Calculated properties

GaZn2Cu8 (space group Immm) by r²SCAN → imaginary part of the interband dielectric function at 0.5 eV 80, imaginary part of the interband dielectric function at 0.75 eV 40, imaginary part of the interband dielectric function at 1 eV 19, imaginary part of the interband dielectric function at 1.25 eV 9.9, imaginary part of the interband dielectric function at 1.5 eV 6.2, imaginary part of the interband dielectric function at 2 eV 4.5
Bi3Rh2La (space group Pmc2_1) by r²SCAN → imaginary part of the interband dielectric function at 0.5 eV 72, imaginary part of the interband dielectric function at 0.75 eV 48, imaginary part of the interband dielectric function at 1 eV 44, imaginary part of the interband dielectric function at 1.25 eV 30, imaginary part of the interband dielectric function at 1.5 eV 25, imaginary part of the interband dielectric function at 2 eV 19
rock salt lutetium monosulfide by r²SCAN → imaginary part of the interband dielectric function at 0.5 eV 5.8, imaginary part of the interband dielectric function at 0.75 eV 2.5, imaginary part of the interband dielectric function at 1 eV 1.9, imaginary part of the interband dielectric function at 1.25 eV 1.8, imaginary part of the interband dielectric function at 1.5 eV 1.7, imaginary part of the interband dielectric function at 2 eV 1.4
PtPd6Nb2 (space group C2/m) by r²SCAN → imaginary part of the interband dielectric function at 0.5 eV 80, imaginary part of the interband dielectric function at 0.75 eV 63, imaginary part of the interband dielectric function at 1 eV 45, imaginary part of the interband dielectric function at 1.25 eV 40, imaginary part of the interband dielectric function at 1.5 eV 35, imaginary part of the interband dielectric function at 2 eV 28